Computed values

compound & system & method & remark & result \\
\hline
an isolated pair of neutral He and Re atoms & lowest electronic state found, spin-unrestricted & scalar-relativistic r2SCAN & - & spin-squared expectation value ⟨S²⟩ at 0.8 Å 0.76; spin-squared expectation value ⟨S²⟩ at 0.9 Å 0.76; spin-squared expectation value ⟨S²⟩ at 1 Å 3.75; spin-squared expectation value ⟨S²⟩ at 1.1 Å 3.75; spin-squared expectation value ⟨S²⟩ at 1.2 Å 3.79; spin-squared expectation value ⟨S²⟩ at 1.3 Å 3.81 \\
hydrogen adatom layer on the aluminum-terminated NiAl(100) surface & slab cell with a surface area of 1.0 nm² & harmonic free energies on optB88-vdW//rev-vdW-DF2 & not checked against measurements; rough, and ignores reactions & θeq(200 °C, 10 Pa H2) 4.0 per nm²; θeq(300 °C, 10 Pa H2) 0.0 per nm²; θeq(400 °C, 10 Pa H2) 0.0 per nm² \\
hydroxylated monoclinic HfO2(-111), with 2.3 terminal OH and 2.3 bridging OH per nm² & C atom (bonded to 2 H, C and Si) of intact adsorbed Si(nPr)(OMe)3, coverage 0.76 per nm² & r2SCAN on r2SCAN+rVV10 geometries & - & Bader atomic charge q(C) in the electronic ground state -0.64 e; Q_Bader of C (final state, incl. core-hole charge) -1.35 e; adsorbate's uptake of Bader electrons in response to core ionisation (overstates the charge transfer) 0.14 \\
reduced-density amorphous InGaZnO4 (ρ = 5.24 g cm⁻³) & In atom (neighbours O at 2.05, 2.09, 2.13, 2.16 and 2.27 Å; nearest metal Ga at 2.88 Å; 3.35 Å from the defect) at an O vacancy holding two H (charge +1; as two H on metals; the missing O was bonded to 2 Ga and 2 Zn; nearest metals Ga at 1.8 Å, Zn at 2.1 Å, Ga at 2.7 Å, Zn at 3.0 Å and Zn at 3.6 Å) & HSE06 on r2SCAN geometries & a learned potential made the glass; the structure isn't a minimum in HSE06; this form is never the stable one in HSE06 & s-channel spin population in the atom's projector augmented-wave sphere -0.001 electrons; atomic p spin population (PAW sphere) -0.002 electrons; d-orbital spin population in the atom's PAW sphere 0.000 electrons \\